Computed values

At the r2SCAN+rVV10 level, a shorted capacitor of tetragonal (P42/nmc) ZrO2 (100) between O-ended IrO2(100) electrodes (8 cation planes thick, clamped to the polar phase's lattice, pseudocubic indices, fourfold axis in the plane along the polar phase's long axis, rutile IrO2 strained to fit the film, single domain) (remark: the same calculation in HSE06 missed its lab check) shows an electron injection barrier (average of top and bottom contacts) of 2.46 eV and a p-type SBH (average of both contacts) of 2.08 eV. According to PBEsol with a finer k-mesh on r2SCAN+rVV10 geometries, a shorted capacitor of tetragonal (P42/nmc) Hf0.5Zr0.5O2 (100) between O-ended RuO2(100) electrodes (8 cation planes thick, ordered alloy, clamped to the polar phase's lattice, pseudocubic indices, fourfold axis in the plane along the polar phase's long axis, rutile RuO2 strained to fit the film, abrupt single-domain model) (remark: the same calculation in HSE06 missed its lab check; an electrode reconstructed) has an electron injection barrier (average of top and bottom contacts) of 2.46 eV and a p-type SBH (average of both contacts) of 1.75 eV. At the HSE06 band edges on the r2SCAN+rVV10 line-up level, a t-phase (P42/nmc) ZrO2(100) capacitor with shorted top and bottom Ir(110) electrodes (8 cation planes thick, clamped to the polar phase's lattice, pseudocubic indices, fourfold axis in the plane along the polar phase's long axis, fcc Ir strained to fit the film, abrupt single-domain model) (remark: this method missed its lab check) shows an electron injection barrier (average of top and bottom contacts) of 2.31 eV and a p-type SBH (average of both contacts) of 3.44 eV.